Computed values

Compound	System	Method	Remark	Result
CH$_2$C(C)NCHC* → CHC(C)NCHC* + H* on Ni(111)	-	optB88-vdW//rev-vdW-DF2	the same calculation in rev-vdW-DF2 missed its lab check	activation barrier from the adsorbed reactant 0.70 eV
reaction Rh(acac)(CO)2* → Rh(CH3C(O)CC(CH3)O)(CO)2* + H* on Al/Rh-terminated RhAl(110)	acac: acetylacetonate	RPBE//rev-vdW-DF2	further bonds break past the saddle	activation barrier from the adsorbed reactant 0.02 eV; energy of the transition state relative to the gas-phase reactant -0.34 eV
transfer of one hydrogen atom from HCOOH* to the surface, leaving HCOO*, on Mo(110) initially covered with 2.3 Cp rings/nm²	1.75 nm² surface supercell	RPBE//rev-vdW-DF2	-	activation barrier from the adsorbed reactant 0.53 eV; reverse activation barrier from the separately adsorbed products 1.72 eV
the reaction cyclo[C(CH2CH3)(SiH3)CHCHCHCH]* → (EtCp)* + SiH3* on Ni/Si-terminated NiSi(111)	-	optB88-vdW//rev-vdW-DF2	the same calculation in rev-vdW-DF2 missed its lab check; a much lower path may exist; only an estimate, as no saddle converged	activation barrier from the adsorbed reactant 1.49 eV; energy of the transition state relative to the gas-phase reactant -0.22 eV